Computed values

According to r2SCAN, monoclinic HfSn$_3$O$_8$ (P2/m) has an average volume per atom of 12.2 A^3/atom.